Calculated properties

With BEEF-vdW, we obtain for CaCo2Si2 in I4/mmm (-1.2% biaxial strain parallel to (001)) a theoretical E_gap of 0.0 eV.

Calculations on Ni5AsTe2 in I4/mmm with r2SCAN yield a theoretical E_gap of 0.0 eV.